crystal, space group, system, theory, remark, energy of formation [eV]
ZnTa₈, I4/mmm, "neutral tantalum-site vacancy (next to 12 Ta and 2 Zn), zinc-rich, 27 atoms/cell", DFT (r2SCAN), -, 3.2
Co₂TiSe₃, P2₁/m, "neutral lithium interstitial, 24-site supercell, all Δμ = 0 relative to the elemental phases", DFT (r2SCAN), doubtful: it includes the strain energy of another functional's geometry, -1.6
Hf2CSe, P63/mmc, "neutral Se-on-C antisite, 32-atom cell, from the pure elements", DFT (r2SCAN), -, 2.5
Mg₁₅Si, P6̄m2, "neutral silicon interstitial, silicon-rich, 48 atoms/cell", TM, doubtful: it includes the strain energy of another functional's geometry, 0.4
potassium hexachlorocadmate, R3̄c, "neutral antisite cadmium on the potassium sublattice (8-fold site), 44-site supercell, all Δμ = 0 relative to the elemental phases", DFT (LDA), doubtful: it includes the strain energy of another functional's geometry, 4.2
Mo₃W₄Ta, Pmmm, "neutral antisite molybdenum on the tantalum sublattice, 32-site supercell, all Δμ = 0 relative to the elemental phases", DFT (PBEsol), -, 0.3
FeHf₆Se₂, P31m, "neutral selenium-site vacancy, 27-site supercell, all Δμ = 0 relative to the elemental phases", hybrid DFT (HSE06), doubtful: it includes the strain energy of another functional's geometry, 4.4
KLuO2, R-3m, "neutral Lu-on-K antisite, 28-atom cell, from the pure elements", DFT (r2SCAN), -, 2.6
SnPtTi₆, Pm3̄, "neutral tin-site vacancy, 32-site supercell, all Δμ = 0 relative to the elemental phases", r2SCAN+SOC, -, 4.2
CrAl, P4/nmm, "neutral Cr vacancy, 32-atom cell, Al-rich", DFT (PBEsol), -, 2.1
YZnRhGe2, I-4m2, "neutral Y vacancy, 25-atom cell, from the pure elements", r2SCAN+D3(BJ)-ATM, -, 4.4
ZnCu₄Ca₂Ge₃, P4̄m2, "neutral carbon interstitial, 30-site supercell, all Δμ = 0 relative to the elemental phases", DFT (LDA), doubtful: it includes the strain energy of another functional's geometry, 3.1